DFT results

Formula	Space group	Case	Theory	Result
Al5InP3Sb3	P3m1, No. 156	lead replacing indium, 1 out of 4	DFT-r2SCAN	unit-cell parameter a 4.138 Å; lattice parameter c 20.67 Å; ⟨d⟩ from the doped site to its 4 NNs 2.891 Å; relative variation of the volume per atom -0.348 %
Sr2Au4AgSn3	P-4m2	-	DFT-r2SCAN	unit-cell parameter a 4.728 Å; lattice parameter c 11.00 Å
BiGe2InTe5	P3m1, No. 156	silicon replacing indium, 1 out of 4	r²SCAN+rVV10	unit-cell parameter a 4.199 Å; lattice parameter c 17.64 Å; ⟨d⟩ from the doped site to its 6 NNs 2.930 Å; relative variation of the volume per atom -0.886 %
Cu2HgSiS4	Pmn21	Zn substituting for Hg, 1 in 4	DFT-r2SCAN	unit-cell parameter a 7.532 Å; b-axis length 6.443 Å; lattice parameter c 6.231 Å; ⟨d⟩ from the doped site to its 4 NNs 2.379 Å; relative variation of the volume per atom -1.571 %
NiO4Se	Cmcm, No. 63	tellurium replacing selenium, 1 out of 6	DFT-r2SCAN	unit-cell parameter a 5.466 Å; b-axis length 8.204 Å; lattice parameter c 6.295 Å; ⟨d⟩ from the doped site to its 4 NNs 1.827 Å; relative variation of the volume per atom 1.519 %
Mo3N6NbZr2	P312, No. 149	-	DFT-r2SCAN	unit-cell parameter a 5.098 Å; lattice parameter c 5.798 Å
Ag2MgSnTe4	I-42m, No. 121	-	DFT-HSE06	unit-cell parameter a 6.425 Å; lattice parameter c 13.07 Å; crystallographic density Dx 5.350 g/cm^3; avg. NN distance rNN 2.788 Å; average distance from Te to its 4 nearest neighbors 2.798 Å
In2Al3N5	C2	-	DFT-HSE06	unit-cell parameter a 10.20 Å; b-axis length 4.618 Å; lattice parameter c 7.232 Å; crystallographic density Dx 5.198 g/cm^3; avg. NN distance rNN 1.942 Å; lattice parameter β (conventional cell) 134.4 °
Ag4Au5Zn	P4/mmm, No. 123	-	DFT-r2SCAN	unit-cell parameter a 2.892 Å; lattice parameter c 20.34 Å; crystallographic density Dx 14.46 g/cm^3; avg. NN distance rNN 2.842 Å; shortest nearest-neighbor distance 2.724 Å
CrAlF6	R-3	Pb substituting for Al, 1 in 4	DFT-r2SCAN	unit-cell parameter a 4.920 Å; lattice parameter c 13.44 Å; ⟨d⟩ from the doped site to its 6 NNs 2.215 Å; relative variation of the volume per atom 4.741 %
HfPd6Sc	P63/mmc, No. 194	-	DFT-r2SCAN	unit-cell parameter a 5.620 Å; lattice parameter c 9.218 Å
Fe9Co2Pt	P4/mmm	Mn substituting for Co, 1 in 4	DFT-PBEsol	unit-cell parameter a 4.006 Å; lattice parameter c 8.578 Å; ⟨d⟩ from the doped site to its 8 NNs 2.420 Å; relative variation of the volume per atom -0.593 %